DFT results

At the r2SCAN+rVV10 level, the reaction O-H* + RuO4 → O-RuO3(OH)* at a full inhibitor layer of butyl(dimethylamino)dimethylsilane (bound by SiMe2(nBu)(NMe2) + H* → SiC6H15* + C2H7N; 2.1 per nm²) on a-SiO2 with an OH site density of 4.1 sites/nm² (lateral cell area: 1.45 nm²) (remark: not checked against measurements; one patch of a glass that a learned potential made; the slab has a lower form) shows a transition-state energy referenced to the reactants at infinite separation of 0.99 eV, a transition-state energy relative to the adsorbed state of 1.59 eV, an increase in TS energy caused by the inhibitor, relative to the uninhibited surface, each at its best site of 0.35 eV and an energy change of reaction from isolated reactants to adsorbed products of 0.76 eV.